DFT results

formula, space group, case, functional, result
ZrC (zirconium carbide), -, "(001) thin film, approximately 9 Å thick", PBEsol, density of states within about 0.2 eV of the Fermi level 0.177 states/eV per atom
Nb2S3Te, "Pmn21, No. 31", "freestanding sheet, 1 monolayer", PBE+D3(BJ), density of states within about 0.2 eV of the Fermi level 0.791 states/eV per atom
CsCl-type VMn, -, -, WC, density of states within about 0.2 eV of the Fermi level 0.372 states/eV per atom; mean Fermi velocity 4.856 10⁵ m/s
ThNi, -, "(100) thin film, about 14 Å thick, with zirconium in place of the outermost thorium", PBEsol, density of states within about 0.2 eV of the Fermi level 1.047 states/eV per atom